DFT results

mBEEF run on CuO3Si (space group Pmma), biaxial ε∥ = -1.6%, (001) plane (remark: not the ground state) finished: net magnetic moment μ = 0.2 μB per atom
OFR2 run on Cr7V (space group P4/mmm) finished: formation enthalpy = 0.0 eV per atom